Calculated properties

Formula & Space group & Case & Functional & Remark & Result \\
\hline
Mg2PbO4 & C2/m & - & CAM-B3LYP & - & calculated minimum vertical band gap 5.963 eV; median energy of optical transitions 12.30 eV \\
Ba2Cu4Sn2SeS5Te2 & P1, triclinic & - & HLE16 & - & calculated minimum vertical band gap 1.201 eV \\
Sr3As2 & Immm & - & DFT (PBEsol) & doubtful: the gap is so narrow that the bands may be crossed or inverted & calculated minimum vertical band gap 0.140 eV \\
Ti3Pt2NiSi3 & P3m1 & -2% uniaxial strain along [11-20] & AK13 & - & calculated minimum vertical band gap 1.330 eV \\
Bi2Sb2STe5 & P2/m, monoclinic & +1% equibiaxial strain in (001) & r2SCAN+D3(BJ) & - & calculated minimum vertical band gap 0.316 eV \\
K3NaNb4O12 & Im-3m, cubic & - & hybrid DFT (HSE06) & - & calculated minimum vertical band gap 2.919 eV \\
Ge2Sn2S3Te & Cm, monoclinic & - & hybrid DFT (HSE06) & - & calculated minimum vertical band gap 0.445 eV \\
C7H10Se5 & P1 & - & r2SCAN+rVV10 & - & calculated minimum vertical band gap 1.737 eV \\